DFT results

crystal	case	theory	result
SiH<sub>3</sub>(NiPr<sub>2</sub>) adsorbed on the hydroxylated (010) surface of β-Ga<sub>2</sub>O<sub>3</sub> bearing 5.8 terminal OH/nm² and 5.8 bridging OH/nm²	coverage 0.73 per nm², intact	r2SCAN+rVV10	shortest O-H···N hydrogen bond length, from surface H to acceptor N 2.00 Å; largest Δr(C–N) upon adsorption 0.019 Å; largest Δr(Si–H) upon adsorption -0.017 Å; largest Δr(Si–N) upon adsorption 0.016 Å
SiH2(NHtBu)2 adsorbed on a free monolayer of MoS2, with one top S in 16 missing	coverage 0.72 per nm², intact	r2SCAN+rVV10	N-H(ads)···S hydrogen bond length (shortest, H···S) 2.63 Å; largest Δr(Si–N) upon adsorption -0.010 Å